First-principles data

transition-state theory on HSE06-D3(BJ)//r²SCAN+rVV10 (no better than guessing on published processes) gives the initial uptake of tricarbonyl(trimethylenemethane)ruthenium after the inhibitor trimethoxy(propyl)silane (100 Pa; a full layer wherever it stays) on WO₃ (amorphous, OH: 4.1 nm⁻², W native oxide model) vs SiO₂ (amorphous, OH: 4.1 nm⁻²) (P_prec = 10 Pa) (remark: r2SCAN+rVV10 missed its lab check on sticking probabilities; first steps on ideal surfaces, not a film's selectivity; one patch of a glass that a learned potential made; the reference surface relaxed to a lower form; the slab has a lower form; this approach missed its lab check on selectivity; uptake on oxidised W is rough) a log10 of the uptake rate ratio, surface-oxidized W versus SiO₂, 150 °C of -6.4.